Computed values

RPBE + dilute-defect thermodynamics gives antisite Al on the Ti sublattice in intermetallic Al2Ti (Cmmm) (in the setting with a < b) (remark: not checked against measurements) an effective (Arrhenius) formation energy at 300 °C (stoichiometric crystal) of 1.07 eV, an effective (Arrhenius) formation energy at 300 °C (0.2 at.% excess Al) of 0.00 eV and an effective (Arrhenius) formation energy at 300 °C (0.2 at.% excess Ti) of 2.14 eV.
RPBE + dilute-defect thermodynamics predicts that a Si vacancy in ruthenium silicide (RuSi) (Pm-3m) (remark: the same calculation in r2SCAN missed its lab check on diffusion in compounds) has an effective (Arrhenius) formation energy at 300 °C (stoichiometric crystal) of 0.66 eV, an effective (Arrhenius) formation energy at 300 °C (0.2 at.% excess Ru) of 0.00 eV and an effective (Arrhenius) formation energy at 300 °C (0.2 at.% excess Si) of 1.32 eV.
r2SCAN + dilute-defect thermodynamics predicts that a Ti vacancy in titanium silicide (Ti5Si3) (P6_3/mcm) (site with 4 equivalent positions in the cell and 3.2 symmetry) (remark: this method missed its lab check on diffusion in compounds; uses lower magnetic states in which it wasn't relaxed) has an effective (Arrhenius) formation energy at 300 °C (stoichiometric crystal) of 2.67 eV, an effective (Arrhenius) formation energy at 300 °C (0.2 at.% excess Si) of 1.71 eV and an effective (Arrhenius) formation energy at 300 °C (0.2 at.% excess Ti) of 3.27 eV.
PBEsol + dilute-defect thermodynamics predicts that interstitial Al in HfAl (Cmcm) (in an open site, not as a dumbbell, lowest such form found) (remark: not checked against measurements) has an effective (Arrhenius) formation energy at 300 °C (stoichiometric crystal) of 3.09 eV, an effective (Arrhenius) formation energy at 300 °C (0.2 at.% excess Al) of 2.51 eV and an effective (Arrhenius) formation energy at 300 °C (0.2 at.% excess Hf) of 3.68 eV.
r2SCAN + dilute-defect thermodynamics gives a Co vacancy in cobalt silicide (CoSi) (P2_13) (remark: this method missed its lab check on diffusion in compounds) an effective (Arrhenius) formation energy at 300 °C (stoichiometric crystal) of 1.10 eV, an effective (Arrhenius) formation energy at 300 °C (0.2 at.% excess Co) of 1.65 eV and an effective (Arrhenius) formation energy at 300 °C (0.2 at.% excess Si) of 0.00 eV.
PBEsol + dilute-defect thermodynamics gives an Al vacancy in intermetallic Al3Nb (I4/mmm) (D0_22 phase, 2-fold Wyckoff position with site symmetry 4/mmm) (remark: the same calculation in r2SCAN missed its lab check on diffusion in compounds) an effective (Arrhenius) formation energy at 300 °C (stoichiometric crystal) of 1.98 eV, an effective (Arrhenius) formation energy at 300 °C (0.2 at.% excess Al) of 2.56 eV and an effective (Arrhenius) formation energy at 300 °C (0.2 at.% excess Nb) of 1.55 eV.
r2SCAN + dilute-defect thermodynamics predicts that an Al vacancy in intermetallic AuAl (P2_1/m) (site symmetry m, multiplicity 2, lowest of such forms found, monoclinic angle β = 92°) (remark: this method missed its lab check on diffusion in compounds) has an effective (Arrhenius) formation energy at 300 °C (stoichiometric crystal) of 0.79 eV, an effective (Arrhenius) formation energy at 300 °C (0.2 at.% excess Al) of 1.22 eV and an effective (Arrhenius) formation energy at 300 °C (0.2 at.% excess Au) of 0.23 eV.
RPBE + dilute-defect thermodynamics predicts that a Re self-interstitial in intermetallic Al6Re (Cmcm) (Re-Al dumbbell on the Al site, approximately along ⟨-112⟩) (remark: not checked against measurements) has an effective (Arrhenius) formation energy at 300 °C (stoichiometric crystal) of 2.80 eV, an effective (Arrhenius) formation energy at 300 °C (0.2 at.% excess Al) of 3.81 eV and an effective (Arrhenius) formation energy at 300 °C (0.2 at.% excess Re) of 1.23 eV.
PBEsol + dilute-defect thermodynamics gives a Si vacancy in molybdenum silicide (Mo3Si) (Pm-3n) (remark: the same calculation in r2SCAN missed its lab check on diffusion in compounds) an effective (Arrhenius) formation energy at 300 °C (stoichiometric crystal) of 3.02 eV, an effective (Arrhenius) formation energy at 300 °C (0.2 at.% excess Mo) of 1.65 eV and an effective (Arrhenius) formation energy at 300 °C (0.2 at.% excess Si) of 4.38 eV.
RPBE + dilute-defect thermodynamics predicts that a Ru vacancy in intermetallic RuAl (Pm-3m) (remark: the same calculation in r2SCAN missed its lab check on diffusion in compounds; uses lower magnetic states in which it wasn't relaxed) has an effective (Arrhenius) formation energy at 300 °C (stoichiometric crystal) of 1.40 eV, an effective (Arrhenius) formation energy at 300 °C (0.2 at.% excess Al) of 0.88 eV and an effective (Arrhenius) formation energy at 300 °C (0.2 at.% excess Ru) of 1.93 eV.
PBEsol + dilute-defect thermodynamics predicts that an Al self-interstitial in intermetallic Al3Sc (Pm-3m) (non-split, open-site interstitial, lowest E_f of those found) (remark: not checked against measurements) has an effective (Arrhenius) formation energy at 300 °C (stoichiometric crystal) of 3.21 eV, an effective (Arrhenius) formation energy at 300 °C (0.2 at.% excess Al) of 2.78 eV and an effective (Arrhenius) formation energy at 300 °C (0.2 at.% excess Sc) of 3.62 eV.
r2SCAN + dilute-defect thermodynamics predicts that Cu on Al's site in Cu2Al3 (P-3m1) (site of multiplicity 2 and symmetry 3m.) (remark: not checked against measurements) has an effective (Arrhenius) formation energy at 300 °C (stoichiometric crystal) of 0.27 eV, an effective (Arrhenius) formation energy at 300 °C (0.2 at.% excess Al) of 0.51 eV and an effective (Arrhenius) formation energy at 300 °C (0.2 at.% excess Cu) of 0.12 eV.
PBEsol + dilute-defect thermodynamics predicts that an Al self-interstitial in intermetallic Al3Lu (Pm-3m) (non-split, open-site interstitial, lowest E_f of those found) (remark: not checked against measurements) has an effective (Arrhenius) formation energy at 300 °C (stoichiometric crystal) of 2.12 eV, an effective (Arrhenius) formation energy at 300 °C (0.2 at.% excess Al) of 1.72 eV and an effective (Arrhenius) formation energy at 300 °C (0.2 at.% excess Lu) of 2.64 eV.
PBEsol + dilute-defect thermodynamics predicts that a Si self-interstitial in titanium silicide (TiSi2) (Fddd) (Si-Si dumbbell interstitial at an Si site, most stable configuration found, cell setting a < b < c) (remark: not checked against measurements) has an effective (Arrhenius) formation energy at 300 °C (stoichiometric crystal) of 2.48 eV, an effective (Arrhenius) formation energy at 300 °C (0.2 at.% excess Si) of 1.53 eV and an effective (Arrhenius) formation energy at 300 °C (0.2 at.% excess Ti) of 3.32 eV.
r2SCAN + dilute-defect thermodynamics predicts that interstitial Al in CuAl2 (I4/mcm) (in an open site, not as a dumbbell, lowest such form found) (remark: not checked against measurements) has an effective (Arrhenius) formation energy at 300 °C (stoichiometric crystal) of 2.21 eV, an effective (Arrhenius) formation energy at 300 °C (0.2 at.% excess Al) of 1.99 eV and an effective (Arrhenius) formation energy at 300 °C (0.2 at.% excess Cu) of 2.44 eV.
PBEsol + dilute-defect thermodynamics gives an Al self-interstitial in intermetallic Al5W (P6_322) (Al-Al split interstitial on the Al site, lowest-energy configuration found) (remark: not checked against measurements) an effective (Arrhenius) formation energy at 300 °C (stoichiometric crystal) of 4.50 eV, an effective (Arrhenius) formation energy at 300 °C (0.2 at.% excess Al) of 4.25 eV and an effective (Arrhenius) formation energy at 300 °C (0.2 at.% excess W) of 4.75 eV.
RPBE + dilute-defect thermodynamics predicts that a Pd self-interstitial in palladium silicide (PdSi) (Pnma) (non-split, open-site interstitial, lowest E_f of those found) (remark: not checked against measurements) has an effective (Arrhenius) formation energy at 300 °C (stoichiometric crystal) of 1.90 eV, an effective (Arrhenius) formation energy at 300 °C (0.2 at.% excess Pd) of 1.16 eV and an effective (Arrhenius) formation energy at 300 °C (0.2 at.% excess Si) of 2.54 eV.
RPBE + dilute-defect thermodynamics predicts that a Hf vacancy in intermetallic Al3Hf (I4/mmm) (tetragonal D0_22-ordered, space group I4/mmm (No. 139)) (remark: the same calculation in r2SCAN missed its lab check on diffusion in compounds) has an effective (Arrhenius) formation energy at 300 °C (stoichiometric crystal) of 1.82 eV, an effective (Arrhenius) formation energy at 300 °C (0.2 at.% excess Al) of 0.35 eV and an effective (Arrhenius) formation energy at 300 °C (0.2 at.% excess Hf) of 2.55 eV.
RPBE + dilute-defect thermodynamics predicts that antisite Ni on the Al sublattice in intermetallic Ni5Al3 (Cmmm) (Wyckoff multiplicity 2, point symmetry D2h, axes chosen so that b > a) (remark: not checked against measurements) has an effective (Arrhenius) formation energy at 300 °C (stoichiometric crystal) of 0.41 eV, an effective (Arrhenius) formation energy at 300 °C (0.2 at.% excess Al) of 0.83 eV and an effective (Arrhenius) formation energy at 300 °C (0.2 at.% excess Ni) of 0.00 eV.
r2SCAN + dilute-defect thermodynamics gives antisite Li on the Al sublattice in intermetallic Al3Li (Pm-3m) (remark: not checked against measurements) an effective (Arrhenius) formation energy at 300 °C (stoichiometric crystal) of 0.28 eV, an effective (Arrhenius) formation energy at 300 °C (0.2 at.% excess Al) of 0.38 eV and an effective (Arrhenius) formation energy at 300 °C (0.2 at.% excess Li) of 0.17 eV.
RPBE + dilute-defect thermodynamics gives a Ca vacancy in intermetallic Al4Ca (I4/mmm) (remark: the same calculation in r2SCAN missed its lab check on diffusion in compounds) an effective (Arrhenius) formation energy at 300 °C (stoichiometric crystal) of 0.46 eV, an effective (Arrhenius) formation energy at 300 °C (0.2 at.% excess Al) of -0.05 eV and an effective (Arrhenius) formation energy at 300 °C (0.2 at.% excess Ca) of 2.64 eV.
RPBE + dilute-defect thermodynamics gives antisite Si on the vanadium sublattice in vanadium silicide (VSi2) (P6_222) (remark: not checked against measurements) an effective (Arrhenius) formation energy at 300 °C (stoichiometric crystal) of 3.21 eV, an effective (Arrhenius) formation energy at 300 °C (0.2 at.% excess Si) of 0.33 eV and an effective (Arrhenius) formation energy at 300 °C (0.2 at.% excess V) of 5.12 eV.
r2SCAN + dilute-defect thermodynamics predicts that antisite La on the Si sublattice in lanthanum silicide (LaSi2) (I4_1/amd) (remark: not checked against measurements) has an effective (Arrhenius) formation energy at 300 °C (stoichiometric crystal) of 5.86 eV, an effective (Arrhenius) formation energy at 300 °C (0.2 at.% excess La) of 3.59 eV and an effective (Arrhenius) formation energy at 300 °C (0.2 at.% excess Si) of 7.00 eV.
RPBE + dilute-defect thermodynamics gives antisite Zr on the Si sublattice in zirconium silicide (ZrSi2) (Cmcm) (lowest among the forms found for sites of Wyckoff multiplicity 4 and point symmetry m2m) (remark: not checked against measurements) an effective (Arrhenius) formation energy at 300 °C (stoichiometric crystal) of 3.77 eV, an effective (Arrhenius) formation energy at 300 °C (0.2 at.% excess Si) of 5.31 eV and an effective (Arrhenius) formation energy at 300 °C (0.2 at.% excess Zr) of 0.72 eV.